We ran PBE0-D3(BJ)/SMD//B3LYP-D4 on the oxidation of the Si–H bond in the SiGe cluster model Si(GeH3)2(OH)–H by H2O2 in aqueous solution (stepwise oxidative pathway, 1 M etchant, 3 added explicit waters) (remark: this method missed its lab check) and found that its relative Gibbs energy of the pre-reactive complex (25 °C, separated reactants as zero) is 17.6 kJ mol⁻¹, its relative Gibbs energy of the intermediate adduct (25 °C, separated reactants taken as zero) is 81.6 kJ mol⁻¹, its G(TS2) − G(separated reactants) for H–O bond making, Si–H and O–O bond breaking and H transfer at 25 °C is 103.3 kJ mol⁻¹ and its relative free energy of the product complex (PC) at 25 °C, with the sum of the isolated reactants set to zero is -418.0 kJ mol⁻¹.
We ran PBE0-D3(BJ)/SMD//B3LYP-D4 on the aqueous reaction of H2SO4 with Si(OH)3–N(SiH3)2 (a molecular model of silicon nitride) to cleave the Si–N linkage (microsolvated by 3 additional H2O, c(preassociated etchant) = 1 mol/L, associative path) (remark: this method missed its lab check) and found that its relative Gibbs energy of the pre-reactive complex (25 °C, separated reactants as zero) is 5.1 kJ mol⁻¹, its relative Gibbs energy of TS1 (Si-O bond forming and H transfer, 25 °C, separated reactants taken as zero) is 46.4 kJ mol⁻¹, its relative Gibbs energy of the intermediate adduct (25 °C, separated reactants taken as zero) is 28.6 kJ mol⁻¹, its Gibbs energy of the Si–N cleavage transition state (TS2) at 25 °C measured from the reactants at infinite separation is 36.5 kJ mol⁻¹ and its relative free energy of the product complex (PC) at 25 °C, with the sum of the isolated reactants set to zero is -3.2 kJ mol⁻¹.
When the wet-etch step in which aqueous OH⁻ breaks the Si-O bond of the SiO2 cluster model Si(OH)3-OSiH3 (3 additional explicit water molecules, 1 M etchant, associative mechanism) is calculated with ωB97M-V/SMD//B3LYP-D4 (remark: this method missed its lab check), the relative Gibbs energy of the pre-reactive complex (25 °C, separated reactants as zero) is -18.0 kJ mol⁻¹, the relative Gibbs energy of TS1 (Si-O bond forming and H transfer, 25 °C, separated reactants taken as zero) is 37.4 kJ mol⁻¹, the relative Gibbs energy of the intermediate adduct (25 °C, separated reactants taken as zero) is 5.5 kJ mol⁻¹, the Gibbs energy of the Si–O cleavage transition state (TS2) at 25 °C measured from the reactants at infinite separation is 27.5 kJ mol⁻¹ and the relative free energy of the product complex (PC) at 25 °C, with the sum of the isolated reactants set to zero is -14.0 kJ mol⁻¹.
When aqueous hydrolysis of the silicon–nitrogen bond by H2O in silicon nitride modeled as the Si(NHSiH3)(OH)2-NHSiH3 cluster (associative reaction in pure water with 3 more waters included explicitly) is calculated with r²SCAN-D4/SMD//B3LYP-D4 (remark: this method missed its lab check), the relative Gibbs energy of the pre-reactive complex (25 °C, separated reactants as zero) is 7.2 kJ mol⁻¹, the Gibbs free energy of the first transition state (Si-O bond formation and 2 H transfers) relative to the separated reactants at 25 °C is 74.6 kJ mol⁻¹, the Gibbs free energy of the first intermediate (adduct) relative to the separated reactants at 25 °C is 76.4 kJ mol⁻¹, the relative Gibbs energy of TS2 (hydrogen transfer, 25 °C, separated reactants as zero) is 77.2 kJ mol⁻¹, the Gibbs free energy of the second intermediate (adduct) relative to the separated reactants at 25 °C is 21.3 kJ mol⁻¹ and the relative free energy of the product complex (PC) at 25 °C, with the sum of the isolated reactants set to zero is -22.1 kJ mol⁻¹.
When the aqueous cleavage of the Si-O bond of Si(C(CH3)3)(OH)2-OSiH3 (a cluster model of a low-k film or a silane's monolayer) by F⁻ (3 additional explicit water molecules, 1 M etchant, associative mechanism) is calculated with PBE0-D3(BJ)/SMD//B3LYP-D4 (remark: this method missed its lab check), the relative Gibbs energy of the pre-reactive complex (25 °C, separated reactants as zero) is 16.5 kJ mol⁻¹, the Gibbs free energy of the first transition state (Si-F bond formation) relative to the separated reactants at 25 °C is 74.7 kJ mol⁻¹, the relative Gibbs energy of the intermediate adduct (25 °C, separated reactants taken as zero) is 58.8 kJ mol⁻¹, the Gibbs energy of the Si–O cleavage transition state (TS2) at 25 °C measured from the reactants at infinite separation is 90.1 kJ mol⁻¹ and the relative free energy of the product complex (PC) at 25 °C, with the sum of the isolated reactants set to zero is 29.9 kJ mol⁻¹.
We ran LC-ωPBE-D3(BJ)/SMD//B3LYP-D4 on the aqueous oxidation of the In-P bond of In(OH)2(H2O)-PH2 (a cluster model of InP) by H2O2 (3 further explicit waters, etchant at 1 mol/L, multistep oxidation) (remark: this method missed its lab check; includes the metal's uptake of water; the metal may hold too few waters) and found that its relative Gibbs energy of the pre-reactive complex (25 °C, separated reactants as zero) is -13.6 kJ mol⁻¹, its Gibbs energy of the first transition state relative to the separated reactants (P-O forms, O-O breaks and 2 H transfers, 25 °C) is 131.4 kJ/mol, its Gibbs energy of the first intermediate relative to the separated reactants (with the bond whole and no new group other than water on the metal after the oxidant has split, 25 °C) is -309.8 kJ/mol, its Gibbs energy of the second intermediate relative to the separated reactants (with the bond whole and no new group other than water on the metal after the oxidant has split, 25 °C) is -336.5 kJ/mol, its TS3 free energy referenced to the free reactants (In-O bond making, 25 °C) is -317.9 kJ mol⁻¹ and its Gibbs energy of the third intermediate relative to the separated reactants (with the bond whole and a new group other than water on the metal after the oxidant has split, 25 °C) is -337.1 kJ/mol.
When the aqueous cleavage of the Si-H bond of SiH(SiH3)2-H (a cluster model of silicon) by NH2O⁻ (3 further explicit waters, etchant at 1 mol/L, associative path) is calculated with PBE0-D3(BJ)/SMD//B3LYP-D4 (remark: this method missed its lab check), the relative Gibbs energy of the pre-reactive complex (25 °C, separated reactants as zero) is 27.1 kJ mol⁻¹, the Gibbs free energy of the first transition state (Si-O bond formation) relative to the separated reactants at 25 °C is 28.7 kJ mol⁻¹, the relative Gibbs energy of the intermediate adduct (25 °C, separated reactants taken as zero) is 14.2 kJ mol⁻¹, the free energy of the second transition state (Si–H bond breaking and hydrogen transfer) with respect to the isolated reactants at 25 °C is 70.4 kJ mol⁻¹ and the relative free energy of the product complex (PC) at 25 °C, with the sum of the isolated reactants set to zero is -31.6 kJ mol⁻¹.
We ran ωB97M-V/C-PCM//B3LYP-D4 on the aqueous cleavage of the Ti-N bond of Ti(OH)3-NHTi(OH)3 (a cluster model of the oxidised surface of a nitride of Ti) by H2SO4 (3 further explicit waters, etchant at 1 mol/L, its parts already together, a path on which the metal first binds the new group) (remark: this method missed its lab check; includes the metal's uptake of water; the metal may hold too few waters; forms with a further bridge, which can be much lower, were left out) and found that its relative Gibbs energy of the pre-reactive complex (25 °C, separated reactants as zero) is -75.2 kJ mol⁻¹, its Gibbs free energy of the first transition state (Ti-O bond formation) relative to the separated reactants at 25 °C is -79.2 kJ mol⁻¹, its free energy of intermediate 1 (bond not yet cleaved, new ligand other than water bound to the metal) at 25 °C with respect to the separated reactants is -129.0 kJ mol⁻¹, its ΔG(separated reactants → transition state 2) for forming the Ti–O bond at 25 °C is -88.3 kJ mol⁻¹, its free energy of intermediate 2, with the bond unbroken and a new non-aqua ligand on the metal centre, relative to the isolated reactants at 25 °C is -125.3 kJ mol⁻¹ and its relative free energy of the product complex (PC) at 25 °C, with the sum of the isolated reactants set to zero is -164.0 kJ mol⁻¹.
When aqueous hydrolysis of the silicon–nitrogen bond by H2O in silicon nitride modeled as the Si(OH)3-NHSiH3 cluster (associative reaction in pure water with 3 more waters included explicitly) is calculated with LC-ωPBE-D3(BJ)/SMD//B3LYP-D4 (remark: this method missed its lab check), the relative Gibbs energy of the pre-reactive complex (25 °C, separated reactants as zero) is 14.0 kJ mol⁻¹, the Gibbs free energy of the first transition state (Si-O bond formation and 2 H transfers) relative to the separated reactants at 25 °C is 87.9 kJ mol⁻¹, the relative Gibbs energy of the intermediate adduct (25 °C, separated reactants taken as zero) is 25.2 kJ mol⁻¹ and the relative free energy of the product complex (PC) at 25 °C, with the sum of the isolated reactants set to zero is -17.8 kJ mol⁻¹.
When aqueous Si-N acid hydrolysis of Si(OH)3-NH2 (SiN cluster model) with H3O⁺ (1 further explicit water, etchant at 1 mol/L, associative path) is calculated with ωB97M-V/SMD//B3LYP-D4 (remark: this method missed its lab check; with so few waters the separated reactants lie too high, so the etchant seems too reactive), the relative Gibbs energy of the pre-reactive complex (25 °C, separated reactants as zero) is -27.5 kJ mol⁻¹, the Gibbs free energy of the first transition state (Si-O bond formation) relative to the separated reactants at 25 °C is -22.6 kJ mol⁻¹, the relative Gibbs energy of the intermediate adduct (25 °C, separated reactants taken as zero) is -29.8 kJ mol⁻¹, the ΔG(separated reactants → TS2) for Si–N bond cleavage with transfer of hydrogen at 25 °C is 6.3 kJ mol⁻¹ and the relative free energy of the product complex (PC) at 25 °C, with the sum of the isolated reactants set to zero is -90.8 kJ mol⁻¹.
When the breaking of the In-N bond in a cluster model of InN, InCl2(H2O)-NH2, on reaction with HF in the aqueous phase (3 additional explicit H₂O, etchant at 1 mol L⁻¹, path starting with binding of the new group at the metal center) is calculated with r²SCAN-D4/SMD//B3LYP-D4 (remark: this method missed its lab check; includes the metal's uptake of water; the metal may hold too few waters), the relative Gibbs energy of the pre-reactive complex (25 °C, separated reactants as zero) is -40.0 kJ mol⁻¹, the Gibbs free energy of the first transition state (In-F bond formation) relative to the separated reactants at 25 °C is -3.5 kJ mol⁻¹, the ΔG(INT) relative to isolated reactants (bond unbroken, new metal-bound group other than H₂O, T = 25 °C) is -43.2 kJ mol⁻¹, the Gibbs energy of the In–N cleavage transition state (TS2) at 25 °C measured from the reactants at infinite separation is 16.4 kJ mol⁻¹ and the relative free energy of the product complex (PC) at 25 °C, with the sum of the isolated reactants set to zero is -18.3 kJ mol⁻¹.
When the ethylenediamine-assisted hydrolysis of the Si–Si bond in the silicon cluster model Si(SiH3)(OH)2-SiH3 in aqueous solution (3 additional explicit water molecules, 1 M etchant, associative mechanism) is calculated with ωB97M-V/SMD//B3LYP-D4 (remark: this method missed its lab check), the relative Gibbs energy of the pre-reactive complex (25 °C, separated reactants as zero) is 1.5 kJ mol⁻¹, the Gibbs free energy of the first transition state (Si-O bond formation and 2 H transfers) relative to the separated reactants at 25 °C is 52.5 kJ mol⁻¹, the Gibbs free energy of the first intermediate (adduct) relative to the separated reactants at 25 °C is 28.5 kJ mol⁻¹, the free energy of the second transition state (Si–Si bond breaking) with respect to the isolated reactants at 25 °C is 31.7 kJ mol⁻¹, the free energy of intermediate 2, with the bond cleaved and a new group on the centre, relative to the isolated reactants at 25 °C is -0.1 kJ mol⁻¹ and the ΔG‡ for H transfer via TS3 measured from the separated reactants at 25 °C is 1.7 kJ mol⁻¹.